Computed values

* Pm-3m SrTiO3 (110) on Pmc21 ScAlN2 (110) [wurtzite (10-10)]: r2SCAN+rVV10 ideal work of separation (W_sep) 1.64 J m⁻², shortest film–substrate distance 1.85 Å, dipole-induced potential shift at the interface 0.115 eV